First-principles data

a vacuum-separated Hf0.5Zr0.5O2 (110) slab containing 7 cation layers and constructed from the monoclinic structure (space group P21/c) (interleaved Hf and Zr atomic planes, adsorbate-free) was studied in r2SCAN+rVV10 (remark: not checked against measurements; the k-mesh can miss a band edge), where its electron affinity (EA) from the bulk conduction band minimum, higher-vacuum-level face equals 1.96 eV and its electron affinity from the bulk CBM at the surface with the lower vacuum level equals 1.82 eV.
Within r2SCAN+rVV10, the anatase polymorph of TiO2 with 1 La and 1 V incorporated substitutionally at Ti sites for every 8 formula units (most stable configuration found, cell and ions fully relaxed, Cm symmetry) (remark: not checked against measurements; functionals give different space groups) is found to have an effective CN of La atoms of 5.8, a Δr_max(La) from the ideal site of 0.10 angstrom, a mean vanadium–ligand distance of 1.776 angstrom, a minimum V bond distance d_min of 1.659 angstrom, an effective CN of V atoms of 4.5 and a Δr_max(V) from the ideal site of 0.44 angstrom.
Within RPBE//rev-vdW-DF2, Hf/N-terminated HfN(100) with adsorbed N2 (remark: the same calculation in rev-vdW-DF2 missed its lab check on binding energies; the program warned about an electronic state) is found to have a free energy of adsorption with harmonic vibrational contributions at 200 °C and 10 Pa of 0.71 eV, a free energy of adsorption with harmonic vibrational contributions at 300 °C and 10 Pa of 0.92 eV and a free energy of adsorption with harmonic vibrational contributions at 400 °C and 10 Pa of 1.13 eV.
atomic O adsorbed on a free monolayer of MoS2 (0.72 adsorbates per nm²) was studied in RPBE-D3//r2SCAN+rVV10 (remark: not checked against measurements), where its adsorption energy, defined as E(adsorbate/surface) − E(surface) − E(free adsorbate) equals -3.40 eV and its adsorption energy with respect to 1/2 O2(g) equals -0.50 eV.
Within ωB97M-V//PBE0-D3(BJ), the gas-phase reaction [YI3]2 → 2 YI3 (remark: not checked against measurements) is found to have a ΔH_diss at 298 K of 201.5 kJ/mol, a ΔG_rxn at 298 K and 1 bar of 148 kJ/mol, a ΔG_rxn at 500 K and 1 bar of 108 kJ/mol and a ΔG_rxn at 700 K and 1 bar of 68 kJ/mol.
Within RPBE//rev-vdW-DF2, MoO(acac)2(OH) adsorbed on Mo(321) (acac: acetylacetonate) (remark: the same calculation in rev-vdW-DF2 missed its lab check) is found to have a formation energy (reference phases: Mo(s), CH4(g), H2O(g), H2(g)) of 8.51 eV.
Within RPBE on r2SCAN geometries, P substituting for Ru at the unstable stacking fault for 1/3[-12-10] slip on (10-10) in Ru (P6_3/mmc) (remark: not checked against measurements; the reference site may not be converged) is found to have an E_seg at the site nearest the fault plane, negative for binding of -0.577 eV and a minimum segregation energy among sites near the fault, negative if attractive of -0.911 eV.
Within ωB97X-D3(BJ), gaseous SeO(OH)2⁺ (doublet, cation of: dihydroxooxoselenium) is found to have a shortest center-to-ligand Se-O distance of 1.690 angstrom, a maximum centre-to-ligand Se–O distance of 1.717 angstrom, a smallest O–Se–O bond angle of 96 degrees and a max. bond angle O-Se-O of 105 degrees.